compound, space group, theory, result
triclinic Li4P2O7, "P-1, No. 2", r2SCAN+SOC, valence-band spin splitting Δ_v 0.00 meV; spin-splitting parameter α of the valence band 0.00 eV Å; conduction-band spin splitting 0.00 meV; conduction-band spin-splitting constant α 0.00 eV Å
monoclinic CsAgScCl5, "C2/c, No. 15", r2SCAN+SOC, valence-band spin splitting Δ_v 0.00 meV; spin-splitting parameter α of the valence band 0.00 eV Å; conduction-band spin splitting 0.00 meV; conduction-band spin-splitting constant α 0.00 eV Å
tetragonal BiAlSCl4, "I-4, No. 82", r2SCAN+SOC, valence-band spin splitting Δ_v 0.00 meV; conduction-band spin splitting 12 meV
monoclinic BiAs3S6, "P21/m, No. 11", r2SCAN+SOC, valence-band spin splitting Δ_v 0.00 meV; spin-splitting parameter α of the valence band 0.00 eV Å; conduction-band spin splitting 0.00 meV; conduction-band spin-splitting constant α 0.00 eV Å
rhombohedral K3Tl3GeBr8, "R-3m, No. 166", r2SCAN+SOC, valence-band spin splitting Δ_v 0.00 meV; spin-splitting parameter α of the valence band 0.00 eV Å; conduction-band spin splitting 0.00 meV; conduction-band spin-splitting constant α 0.00 eV Å
orthorhombic NaCuZrSe3, "Pnma, No. 62", r2SCAN+SOC, valence-band spin splitting Δ_v 0.00 meV; spin-splitting parameter α of the valence band 0.00 eV Å; conduction-band spin splitting 0.00 meV; conduction-band spin-splitting constant α 0.00 eV Å
trigonal K2NaAg3(CN)6, "P-31m, No. 162", r2SCAN+SOC, valence-band spin splitting Δ_v 0.00 meV; spin-splitting parameter α of the valence band 0.00 eV Å; conduction-band spin splitting 0.00 meV; conduction-band spin-splitting constant α 0.00 eV Å
RbAg2CuSe2, Pnnm, r2SCAN+SOC, valence-band spin splitting Δ_v 0.00 meV; spin-splitting parameter α of the valence band 0.00 eV Å; conduction-band spin splitting 0.00 meV; conduction-band spin-splitting constant α 0.00 eV Å
monoclinic Rb6AlSb3, "P21/m, No. 11", r2SCAN+SOC, valence-band spin splitting Δ_v 0.00 meV; spin-splitting parameter α of the valence band 0.00 eV Å; conduction-band spin splitting 0.00 meV; conduction-band spin-splitting constant α 0.00 eV Å
BaAg2SiO4, I-42m, r2SCAN+SOC, valence-band spin splitting Δ_v 0.00 meV; conduction-band spin splitting 0.00 meV
monoclinic NaLi2Sc3S6, "C2/m, No. 12", r2SCAN+SOC, valence-band spin splitting Δ_v 0.00 meV; spin-splitting parameter α of the valence band 0.00 eV Å; conduction-band spin splitting 0.00 meV; conduction-band spin-splitting constant α 0.00 eV Å
monoclinic IrAsP, "P21/c, No. 14", r2SCAN+SOC, valence-band spin splitting Δ_v 0.00 meV; spin-splitting parameter α of the valence band 0.00 eV Å; conduction-band spin splitting 0.00 meV; conduction-band spin-splitting constant α 0.00 eV Å
tetragonal CsRb2ZnH5, "I4/mcm, No. 140", r2SCAN+SOC, valence-band spin splitting Δ_v 0.00 meV; spin-splitting parameter α of the valence band 0.00 eV Å; conduction-band spin splitting 0.00 meV; conduction-band spin-splitting constant α 0.00 eV Å
monoclinic C16H14N2OS2, "C2, No. 5", r2SCAN+SOC, valence-band spin splitting Δ_v 0.00 meV; conduction-band spin splitting 0.00 meV
In2Sn3S7, P21/m, r2SCAN+SOC, valence-band spin splitting Δ_v 0.00 meV; spin-splitting parameter α of the valence band 0.00 eV Å; conduction-band spin splitting 0.00 meV; conduction-band spin-splitting constant α 0.00 eV Å
triclinic C16H13N3O5S, "P-1, No. 2", r2SCAN+SOC, valence-band spin splitting Δ_v 0.00 meV; spin-splitting parameter α of the valence band 0.00 eV Å; conduction-band spin splitting 0.00 meV; conduction-band spin-splitting constant α 0.00 eV Å
rhombohedral Tl6HgBr8, "R-3, No. 148", r2SCAN+SOC, valence-band spin splitting Δ_v 0.00 meV; spin-splitting parameter α of the valence band 0.00 eV Å; conduction-band spin splitting 0.00 meV; conduction-band spin-splitting constant α 0.00 eV Å
monoclinic Th(NO3)2(OH)2·2H2O, "C2/c, No. 15", r2SCAN+SOC, valence-band spin splitting Δ_v 0.00 meV; spin-splitting parameter α of the valence band 0.00 eV Å; conduction-band spin splitting 0.00 meV; conduction-band spin-splitting constant α 0.00 eV Å
Bi(NO3)3, P21/c, r2SCAN+SOC, valence-band spin splitting Δ_v 0.00 meV; spin-splitting parameter α of the valence band 0.00 eV Å; conduction-band spin splitting 0.00 meV; conduction-band spin-splitting constant α 0.00 eV Å
tetragonal Na3AsS4, "P-421c, No. 114", r2SCAN+SOC, valence-band spin splitting Δ_v 0.00 meV; conduction-band spin splitting 0.00 meV
trigonal Tl3Y(PO4)2, "P-3m1, No. 164", r2SCAN+SOC, valence-band spin splitting Δ_v 0.00 meV; spin-splitting parameter α of the valence band 0.00 eV Å; conduction-band spin splitting 0.00 meV; conduction-band spin-splitting constant α 0.00 eV Å
hexagonal Pb5(PO4)3Cl, "P63/m, No. 176", r2SCAN+SOC, valence-band spin splitting Δ_v 0.00 meV; spin-splitting parameter α of the valence band 0.00 eV Å; conduction-band spin splitting 0.00 meV; conduction-band spin-splitting constant α 0.00 eV Å
triclinic C6H12N5NaO5, "P-1, No. 2", r2SCAN+SOC, valence-band spin splitting Δ_v 0.00 meV; spin-splitting parameter α of the valence band 0.00 eV Å; conduction-band spin splitting 0.00 meV; conduction-band spin-splitting constant α 0.00 eV Å
monoclinic La2Se3, "P21/m, No. 11", r2SCAN+SOC, valence-band spin splitting Δ_v 0.00 meV; spin-splitting parameter α of the valence band 0.00 eV Å; conduction-band spin splitting 0.00 meV; conduction-band spin-splitting constant α 0.00 eV Å
rhombohedral Rb3Sc3ZrSe8, "R-3m, No. 166", r2SCAN+SOC, valence-band spin splitting Δ_v 0.00 meV; spin-splitting parameter α of the valence band 0.00 eV Å; conduction-band spin splitting 0.00 meV; conduction-band spin-splitting constant α 0.00 eV Å
orthorhombic Cs4ZnBi2, "C2221, No. 20", r2SCAN+SOC, valence-band spin splitting Δ_v 150 meV; conduction-band spin splitting 0.00 meV
tetragonal PbBiNpO6, "P42nm, No. 102", r2SCAN+SOC, valence-band spin splitting Δ_v 1 meV; spin-splitting parameter α of the valence band 0.06 eV Å; conduction-band spin splitting 2 meV
orthorhombic K2B2Se3O10, "Pnma, No. 62", r2SCAN+SOC, valence-band spin splitting Δ_v 0.00 meV; spin-splitting parameter α of the valence band 0.00 eV Å; conduction-band spin splitting 0.00 meV; conduction-band spin-splitting constant α 0.00 eV Å
monoclinic RbPHS3, "C2/m, No. 12", r2SCAN+SOC, valence-band spin splitting Δ_v 0.00 meV; spin-splitting parameter α of the valence band 0.00 eV Å; conduction-band spin splitting 0.00 meV; conduction-band spin-splitting constant α 0.00 eV Å
triclinic C28H22Cl4O4, "P-1, No. 2", r2SCAN+SOC, valence-band spin splitting Δ_v 0.00 meV; spin-splitting parameter α of the valence band 0.00 eV Å; conduction-band spin splitting 0.00 meV; conduction-band spin-splitting constant α 0.00 eV Å
tetragonal Rb4AsCl, "I41/amd, No. 141", r2SCAN+SOC, valence-band spin splitting Δ_v 0.00 meV; spin-splitting parameter α of the valence band 0.00 eV Å; conduction-band spin splitting 0.00 meV; conduction-band spin-splitting constant α 0.00 eV Å
trigonal Li2ThAs2, "P-3m1, No. 164", r2SCAN+SOC, valence-band spin splitting Δ_v 0.00 meV; spin-splitting parameter α of the valence band 0.00 eV Å; conduction-band spin splitting 0.00 meV; conduction-band spin-splitting constant α 0.00 eV Å